Computed values

## fluorinated monoclinic HfO2(001) surface with 7.6 bridging F atoms per nm², surface Hf atom (bonded to 4 O and 2 F, and to F of the adsorbate; 1.0 Å below the adsorbate-free surface's top heavy atom) beside reacted MoF6 (split into F5Mo (on Hf and O) and F (on Hf)), surface concentration Γ = 0.95 nm⁻²
PBEsol ΔSCF on r2SCAN+rVV10 geometries results
remark: its lab check passed, but had no case like this; one of several forms of this termination; the surface is metastable, as it has a lower form; its calibration, in a metal, may not carry over; other products may be lower; less sure for a transition metal in a compound
core-level Hf 4f7/2 binding energy (from the vacuum level of the adsorbate-free surface, calibrated to one measured line): 22.31 eV